Computed values

When CrPt on top of a-SiO<sub>2</sub> is calculated with DFT-r2SCAN (remark: a learned potential made the glass), the effective metal work function is 4.471 eV, the work function Φ of the detached electrode is 4.501 eV and the ideal work of separation with unrelaxed surfaces is 1.117 J m-2.
We ran r²SCAN+rVV10 with HSE06 band edges on δ-NbN(100)/trigonal CdAs<sub>2</sub>O<sub>6</sub>(10-10) (remark: this method failed a lab check: a barrier's change between two metals on one substrate) and found that its barrier height Φ<sub>Bn</sub> is 0.31 eV and its barrier height Φ<sub>Bp</sub> is 3.91 eV.
When ErH₂ in contact with c-BN(110) is calculated with DFT-r2SCAN, the interface energy is 2.83 J m-2.
We ran r²SCAN with HSE06 band edges on crystalline Nb<sub>3</sub>HfN<sub>4</sub> on top of a-Al<sub>2</sub>O<sub>3</sub>, with 2 O/nm² at the interface (remark: a learned potential made the glass; doubtful) and found that its barrier height Φ<sub>Bp</sub> is 4.079 eV.
We ran r²SCAN+rVV10 on tetragonal SrCu<sub>2</sub>O<sub>2</sub>(100) with a rhombohedral NaScO<sub>2</sub>(0001) overlayer and found that its work of separation W<sub>sep</sub> is 1.14 J m-2, its smallest cross-interface atomic separation is 1.89 Å and its interface dipole barrier is -3.80 eV.
We ran r²SCAN with HSE06 band edges on the interface between TaN and O-terminated diamond(100) (remark: this method failed its lab check) and found that its barrier height Φ<sub>Bn</sub> is 3.10 eV and its barrier height Φ<sub>Bp</sub> is 2.20 eV.
When the interface between CoSi and Si(110), with interfacial Y is calculated with DFT-r2SCAN, the interface energy is 0.84 J m-2.
When the interface between V<sub>2</sub>H and InP(100) is calculated with r²SCAN with HSE06 band edges (remark: this method failed its lab check), the barrier height Φ<sub>Bn</sub> is 0.52 eV and the barrier height Φ<sub>Bp</sub> is 0.82 eV.